According to PBEsol, AgZnIn2 (Amm2) has a wavenumber of the lowest-lying optical phonon at the Brillouin zone centre (negative if imaginary) of 59.86 cm⁻¹.
According to PBEsol, Sc3Ru2Tl (P4/mmm) has a wavenumber of the lowest-lying optical phonon at the Brillouin zone centre (negative if imaginary) of 65.73 cm⁻¹.